DFT results

With GGA-PBEsol, we obtain for Rh7Os8Li6 (P-3m1) a modulus of rigidity (G) of 85 GPa and an elastic modulus (E) of 220 GPa.